Computed values

GeSi5 in Amm2, Ga substituting for Ge, 1 in 12
functional: MS0
remark: doubtful: it includes the strain energy of another functional's geometry
ΔE_sub: 0.75 eV

Cd3HgS2Te2 in R3m, #160, Bi_{Te} defect (next to 1 Cd and 3 Hg), 1/8 substitution
functional: SCAN+rVV10
remark: doubtful: it includes the strain energy of another functional's geometry
ΔE_sub: 1.07 eV